Calculated properties

formula; symmetry; system; method; remark; result
orthorhombic dinickel silicide; Pnma, orthorhombic; Be_{i} migration, b is the shortest and c the longest lattice vector; r2SCAN; -; "Bader charge of Be in the lowest-energy configuration 1.57 e; Be magnetic moment in the lowest-energy configuration 0 Bohr magnetons; defect-induced volume change upon relaxation, lowest-energy state 11.7 Å³; nearest beryllium-nickel separation in the lowest-energy state 1.94 Å; nearest beryllium-silicon separation in the lowest-energy state 2.30 Å"
orthorhombic titanium disilicide; Cmcm, orthorhombic; Be-for-Ti substitution; r2SCAN; -; "partial charge on beryllium from Bader analysis 1.51 e; atomic magnetic moment of beryllium 0 Bohr magnetons; trace of the relaxation volume tensor 0.5 Å³; d_min(Be-Si) 2.20 Å; d_min(Be-Ti) 2.74 Å"
zinc-blende aluminium arsenide; -; defect pair of an As vacancy and a Be-for-Al substitution, charge 0, atom: Be with 3 As at 2.21 to 2.22 Å, part of the defect; r2SCAN; the vacancy's electrons may be shared out unevenly; ground-state Bader charge of Be 1.54 e
TaC; Fm-3m; Be on Ta's site; r2SCAN; -; "partial charge on beryllium from Bader analysis 1.71 e; atomic magnetic moment of beryllium 0 Bohr magnetons; trace of the relaxation volume tensor -2.3 Å³; d_min(Be-C) 1.88 Å"
beta-gallia; -; defect pair of a Be-for-Ga substitution and an Al-for-Ga substitution, charge -1, on the Ga site with 6 O at 1.94 to 2.07 Å and the Ga site with 4 O at 1.84 to 1.87 Å, atom: Be with 4 O at 1.64 to 1.84 Å, part of the defect; r2SCAN; -; ground-state Bader charge of Be 1.74 e
Ag; Fm-3m; Be migration by the vacancy mechanism, on Ag's site, paired with a vacancy of Ag; r2SCAN; -; "Bader charge on Be at the saddle point 1.06 e; Be magnetic moment at the saddle point 0 Bohr magnetons; relaxation volume at the saddle point -10.9 Å³; closest Be-Ag contact in the saddle-point configuration 2.43 Å"
cubic trimolybdenum silicide; Pm-3n, cubic; Be-for-Si substitution; r2SCAN; -; "partial charge on beryllium from Bader analysis 0.83 e; atomic magnetic moment of beryllium 0 Bohr magnetons; trace of the relaxation volume tensor -2.4 Å³; d_min(Be-Mo) 2.71 Å"